crystal; case; method; Si-As internuclear distance across the new bond in the optimized product structure [Å]; H-In internuclear distance across the new bond in the optimized product structure [Å]
clean InAs(001)(2×4)-β2; "reaction SiH4(g) → SiH3* + H* (dissociative adsorption; SiH3 goes to the As atom and H to the In atom) at a threefold atom at the trench's edge and the dimer atom that it bears (bare In and bare As), surface cell area 2.96 nm²"; r2SCAN+rVV10; 2.34; 1.73